First-principles data

When C19H15N3OS (No. 4) is calculated with r2SCAN+rVV10, the ΔH_f is 0.0 eV atom⁻¹. When Na2LaAtO6 (R-3) is calculated with r2SCAN, the ΔH_f is -1.7 eV atom⁻¹. We ran r2SCAN on Ta6Ru5Pd (No. 71) and found that its ΔH_f is -0.3 eV atom⁻¹. When Na2Ga2GeSe6 (No. 43) is calculated with r2SCAN+rVV10, the ΔH_f is -0.8 eV atom⁻¹. We ran r2SCAN on Ba5Cu2In (I4/mcm) and found that its ΔH_f is -0.1 eV atom⁻¹. We ran r2SCAN+rVV10 on C10H10Br2Cl4N2O2U (C2/m) and found that its ΔH_f is -0.6 eV atom⁻¹. When CoCuP (No. 129) is calculated with r2SCAN, the ΔH_f is -0.3 eV atom⁻¹. We ran r2SCAN+rVV10 on Ca2IrSi (R3m) and found that its ΔH_f is -0.6 eV atom⁻¹. We ran r2SCAN on La2GdSbO7 (No. 74) and found that its ΔH_f is -3.2 eV atom⁻¹. We ran r2SCAN on Y5Al2Te (No. 140) and found that its ΔH_f is -0.6 eV atom⁻¹. When Sc4Sb3S (Cmmm) is calculated with r2SCAN, the ΔH_f is -1.3 eV atom⁻¹. We ran r2SCAN on CsLiGa2H8 (R-3) and found that its ΔH_f is -0.2 eV atom⁻¹.